Calculated properties

Task: estimate the HISS result for the Pd_Ge defect in diamond-cubic Ge (net spin moment: 1 μB for charge -1, 0 μB for charge -2) (remark: the spin is unsure).
Answer: configuration coordinate displacement ΔQ for the -1/-2 transition 3.70 amu^½ Å and max. atomic displacement, -1/-2 0.20 angstrom

Task: estimate the DFT-HSE06 result for C on Si's site next to C on Si's site in diamond cubic Si [Fd-3m] (net spin 0 μB at charge 0 and 1 μB at charge -1) (remark: the spin is unsure; may be a broken-symmetry spin state; the pair isn't bound at some charges).
Answer: configuration coordinate displacement ΔQ for the 0/-1 transition 0.83 amu^½ Å and max. atomic displacement, 0/-1 0.10 angstrom

Task: estimate the DFT-r2SCAN result for the Mn_Ge defect in rutile GeO2 [P42/mnm] (net spin moment: 3 μB for charge 0, 4 μB for charge -1).
Answer: configuration coordinate displacement ΔQ for the 0/-1 transition 1.19 amu^½ Å and max. atomic displacement, 0/-1 0.12 angstrom

Q: What does DFT-r2SCAN give for the B_i defect in quartz (SiO2) [P3221] (total spin moment of 1 μB in the 0 charge state and 0 μB in the -1 charge state, with a metastable structure in the -1 charge state) (remark: one charge is never the lowest (negative U))?
A: The configuration coordinate displacement ΔQ for the 0/-1 transition is 6.74 amu^½ Å and the max. atomic displacement, 0/-1 is 0.73 angstrom.

Q: What does DFT-r2SCAN give for Zr on Y's site in cubic Y2O3 [Ia-3] (on the Y site with 6 O neighbours at a mean 2.28 Å, net spin 0 μB at charge +1 and 1 μB at charge 0, in a metastable form at charge +1)?
A: The configuration coordinate displacement ΔQ for the +1/0 transition is 2.43 amu^½ Å and the max. atomic displacement, +1/0 is 0.17 angstrom.

Task: estimate the DFT-r2SCAN result for a vacancy of O in rutile SnO2 [P42/mnm] (net spin 1 μB at charge +1 and 0 μB at charge 0).
Answer: configuration coordinate displacement ΔQ for the +1/0 transition 3.46 amu^½ Å and max. atomic displacement, +1/0 0.17 angstrom

Q: What does DD-r2SCAN give for the Bi_La defect in A-type La2O3 (net spin moment: 0 μB for charge +2, 1 μB for charge +1) (remark: one charge is never the lowest (negative U))?
A: The configuration coordinate displacement ΔQ for the +2/+1 transition is 12.28 amu^½ Å and the max. atomic displacement, +2/+1 is 1.13 angstrom.

Task: estimate the HISS result for the C_O defect in rocksalt MgO (net spin moment: 1 μB for charge -1, 0 μB for charge -2).
Answer: configuration coordinate displacement ΔQ for the -1/-2 transition 1.23 amu^½ Å and max. atomic displacement, -1/-2 0.07 angstrom

Task: estimate the DFT-r2SCAN result for the As_O defect in bixbyite In2O3 (total spin moment of 0 μB in the +5 charge state and 1 μB in the +4 charge state, with a metastable structure in the +5 charge state) (remark: it has rearranged away from the named sites; one charge is never the lowest (negative U); an unsure charge correction).
Answer: configuration coordinate displacement ΔQ for the +5/+4 transition 7.41 amu^½ Å and max. atomic displacement, +5/+4 1.05 angstrom

Task: estimate the DFT-HSE06 result for the Ga_Al–V_O pair in alpha-Al2O3 (net spin moment: 1 μB for charge +1, 0 μB for charge 0) (remark: one charge is never the lowest (negative U)).
Answer: configuration coordinate displacement ΔQ for the +1/0 transition 4.10 amu^½ Å and max. atomic displacement, +1/0 0.47 angstrom

Task: estimate the DFT-HSE06 result for the Si_Hf–W_Hf pair in monoclinic HfO2 (net spin moment: 1 μB for charge +3, 0 μB for charge +2) (remark: the same atoms are lower as another defect).
Answer: configuration coordinate displacement ΔQ for the +3/+2 transition 3.37 amu^½ Å and max. atomic displacement, +3/+2 0.25 angstrom

Task: estimate the DFT-HSE06 result for interstitial-type O defect near the boundary of non-crystalline ZrO2 on non-crystalline SiO2 (site in a-ZrO2 at 0.8 Å from interface no. 1, bound to 2 O in the +2 state and to 3 Zr in the -2 state) (remark: one site in one model; a metastable level; not converged with the cell's size; its depth differs with its charge; this method missed its lab check; includes rebonding).
Answer: configuration coordinate displacement ΔQ for the +2/+1 transition 17.9 amu^½ Å

Task: estimate the DFT-HSE06 result for the Mg_Al–V_Al pair in w-AlN (total spin moment of 2 μB in the +2 charge state and 1 μB in the +1 charge state, with a metastable structure in the +1 charge state) (remark: the same atoms are lower as another defect; one charge is never the lowest (negative U)).
Answer: configuration coordinate displacement ΔQ for the +2/+1 transition 1.15 amu^½ Å and max. atomic displacement, +2/+1 0.11 angstrom

Q: What does DFT-HSE06 give for the Zn_Ga–V_Ga pair in InGaZnO4 [P2/m] (ordered-cation model, N↑ − N↓ equivalent to 4 μB at q = +2 and 3 μB at q = +1) (remark: the same atoms are lower as another defect)?
A: The configuration coordinate displacement ΔQ for the +2/+1 transition is 2.58 amu^½ Å and the max. atomic displacement, +2/+1 is 0.14 angstrom.

Task: estimate the DFT-HSE06 result for C_Si near the 4H-SiC(11-20)/SiO2 interface (site with 1 C and 3 O neighbors in amorphous SiO2, 0.6 Å away from interface 2) (remark: one site in one model; a metastable level; this method missed its lab check; includes rebonding).
Answer: configuration coordinate displacement ΔQ for the +2/+1 transition 9.7 amu^½ Å

Q: What does DFT-HSE06 give for the Ga_As defect in ZB GaAs (net spin moment: 3 μB for charge +1, 2 μB for charge 0) (remark: the spin is unsure)?
A: The configuration coordinate displacement ΔQ for the +1/0 transition is 2.59 amu^½ Å and the max. atomic displacement, +1/0 is 0.11 angstrom.

Q: What does DFT-r2SCAN give for the As_Si–V_Si pair in 4H-SiC (hexagonal and quasi-cubic Si sites, net spin 1 μB at charge -2 and 0 μB at charge -3, metastable configuration at charge -2)?
A: The configuration coordinate displacement ΔQ for the -2/-3 transition is 0.67 amu^½ Å and the max. atomic displacement, -2/-3 is 0.06 angstrom.

Task: estimate the HISS result for the Fe_Ga–V_Ga pair in wurtzite GaN [P63mc] (net spin moment: 2 μB for charge 0, 3 μB for charge -1) (remark: the spin is unsure; may be a broken-symmetry spin state).
Answer: configuration coordinate displacement ΔQ for the 0/-1 transition 1.81 amu^½ Å and max. atomic displacement, 0/-1 0.11 angstrom

Task: estimate the DD-r2SCAN result for the Pt_Zn defect in zincite (ZnO) (total spin moment of 0 μB in the 0 charge state and 1 μB in the -1 charge state, with a metastable structure in the 0 charge state).
Answer: configuration coordinate displacement ΔQ for the 0/-1 transition 3.29 amu^½ Å and max. atomic displacement, 0/-1 0.24 angstrom

Task: estimate the DD-r2SCAN result for Hf on Si's site next to interstitial O in beta-Si3N4 [P63/m] (net spin 1 μB at charge -1 and 0 μB at charge -2, in a metastable form at charge -2) (remark: one charge is never the lowest (negative U)).
Answer: configuration coordinate displacement ΔQ for the -1/-2 transition 2.96 amu^½ Å and max. atomic displacement, -1/-2 0.27 angstrom

Task: estimate the DFT-HSE06 result for an H interstitial near the HfO2/GaN(0001) interface (1.1 Å into the amorphous HfO2 from interface 1, the Ga face, (0001), of GaN against HfO2, bonded to 1 O at charge +1, bonded to 1 Ga + 1 Hf at charge -1) (remark: one site in one model; one charge is only metastable; the glass itself may hold the carrier; its depth differs with its charge; this method missed its lab check; includes rebonding).
Answer: configuration coordinate displacement ΔQ for the +1/-1 transition 22.9 amu^½ Å

Q: What does DD-r2SCAN give for Bi on Si's site in Si2N2O [Cmc21] (net spin 1 μB at charge -2 and 0 μB at charge -3, in a metastable form at charge -2) (remark: it has rearranged away from the named sites; one charge is never the lowest (negative U); the same atoms are lower as another defect)?
A: The configuration coordinate displacement ΔQ for the -2/-3 transition is 17.00 amu^½ Å and the max. atomic displacement, -2/-3 is 1.06 angstrom.

Task: estimate the DFT-HSE06 result for Tc on C's site in C [Fd-3m] (net spin 1 μB at charge 0 and 0 μB at charge -1).
Answer: configuration coordinate displacement ΔQ for the 0/-1 transition 0.18 amu^½ Å and max. atomic displacement, 0/-1 0.01 angstrom

Q: What does DD-r2SCAN give for Y on Ti's site in anatase TiO2 [I41/amd] (net spin 2 μB at charge +1 and 1 μB at charge 0) (remark: the same atoms are lower as another defect)?
A: The configuration coordinate displacement ΔQ for the +1/0 transition is 2.96 amu^½ Å and the max. atomic displacement, +1/0 is 0.24 angstrom.

Task: estimate the DD-r2SCAN result for the Ta_Hf–H_i pair in HfZrO4 [Pc] (total spin moment of 1 μB in the +1 charge state and 0 μB in the 0 charge state, with a metastable structure in the +1 charge state) (remark: one charge is never the lowest (negative U)).
Answer: configuration coordinate displacement ΔQ for the +1/0 transition 4.49 amu^½ Å and max. atomic displacement, +1/0 0.91 angstrom

Task: estimate the DFT-HSE06 result for interstitial H near the interfaces of the HfO2/SiO2 stack on Si(001) (2.0 Å into amorphous HfO2 from interface 3 (the second SiO2/HfO2 interface), bonded to 1 O at charge +1 and to 2 Hf at charge -1) (remark: one site in one model; its depth differs with its charge; this method missed its lab check; includes rebonding).
Answer: configuration coordinate displacement ΔQ for the +1/-1 transition 13.1 amu^½ Å

Task: estimate the DFT-HSE06 result for N substituting for O near the a-Al2O3/a-InGaZnO4 interface (site in the amorphous InGaZnO4 film, 6.6 Å off interface 2, bonds to 2 gallium, 1 indium and 1 zinc) (remark: one site in one model; the glass itself may hold the carrier; includes a wider rearrangement of the stack; not converged with the cell's size; an unsure charge correction; this method missed its lab check; includes rebonding).
Answer: configuration coordinate displacement ΔQ for the +5/-1 transition 37.4 amu^½ Å

Q: What does DFT-HSE06 give for C_Si near the 4H-SiC(0001)/Al2O3 interface (4H-SiC(000-1)/Al2O3, C face, interface 2, 0.6 Å inside the SiC, site coordination 4 C) (remark: one site in one model; a metastable level; includes a wider rearrangement of the stack; this method missed its lab check; includes rebonding)?
A: The configuration coordinate displacement ΔQ for the 0/-1 transition is 22.2 amu^½ Å.

Task: estimate the DFT-HSE06 result for the In_P defect in cubic InP [F-43m] (net spin moment: 2 μB for charge 0, 1 μB for charge -1).
Answer: configuration coordinate displacement ΔQ for the 0/-1 transition 3.19 amu^½ Å and max. atomic displacement, 0/-1 0.15 angstrom

Task: estimate the DFT-HSE06 result for the Cu_Zr defect in m-ZrO2 (net spin moment: 3 μB for charge +2, 2 μB for charge +1) (remark: the same atoms are lower as another defect; the spin is unsure).
Answer: configuration coordinate displacement ΔQ for the +2/+1 transition 2.56 amu^½ Å and max. atomic displacement, +2/+1 0.15 angstrom

Q: What does DD-r2SCAN give for the Cu_Si defect in zincblende SiGe (ordered alloy, total magnetic moment 1 μB for q = 0 and 0 μB for q = -1) (remark: the spin is unsure)?
A: The configuration coordinate displacement ΔQ for the 0/-1 transition is 3.54 amu^½ Å and the max. atomic displacement, 0/-1 is 0.15 angstrom.

Task: estimate the DD-r2SCAN result for the Cu_Hf defect in hafnon (HfSiO4) (net spin moment: 4 μB for charge +1, 3 μB for charge 0) (remark: the same atoms are lower as another defect; the spin is unsure).
Answer: configuration coordinate displacement ΔQ for the +1/0 transition 3.36 amu^½ Å and max. atomic displacement, +1/0 0.24 angstrom